Computed values

amorphous ZrO2 on amorphous SiO2, mean line of the regular Si atoms inside the amorphous SiO2 in a stack by HSE06 ΔSCF (remark: one small model of the interface) -> EB(Si 2p) with respect to the VBM of a-ZrO2, calibrated with a single experimental peak 100.13 eV